Computed values

Within PBE+D3(BJ), a two-dimensional (2D) nanosheet of ordered Zr$_{0.75}$Hf$_{0.25}$Se$_2$ (Pmm2) (1 layer) is found to have an ionization potential of 5.86 eV.